Computed values

Task: estimate the rev-vdW-DF2 result for solid Dy(hfac)3(C4H6N2)2 (C4H6N2 has SMILES Cn1ccnc1) (molecular crystal, space group C2/c, 2 formula units per primitive cell, an ordered model of a disordered crystal) (remark: the volume may be wrong, to judge by measurements).
Answer: mean Dy-O bond length 2.352 Å, mean Dy-N bond length 2.455 Å, shortest intermolecular F-H contact 2.34 Å, shortest intermolecular C-C contact 3.37 Å, shortest intermolecular F-C contact 3.12 Å and shortest intermolecular Dy-C contact 4.37 Å